r²SCAN+rVV10 gives AgSnH2F8 (P-1) a monolayer electron affinity of 8.00 eV, a vertical distance between the top and bottom atoms of a layer of 2.76 Å, a stacking period per layer in the parent crystal of 4.44 Å and a shortest interlayer contact of 2.64 Å.
HSE06 gives In3GaSb4(110) surface (P-43m) (top layer Sb, then 2 In, from the bulk band edges) an E_vac − E_VBM of 4.78 eV.
HSE06 gives the Va_Si–Al_Si pair in zinc-blende SiC (remark: Al_Si–v_Si(-1) can rearrange into a lower defect; Al_Si–v_Si can rearrange into a lower defect; v_Si can rearrange into a lower defect) an E_bind (Fermi level in the middle of the gap, energy released on pairing) of -0.10 eV.
r2SCAN predicts that Ge7Si25(110) surface (P1) (top layer GeSi7, then 8 Si, from the bulk band edges) has an E_vac − E_VBM of 4.90 eV.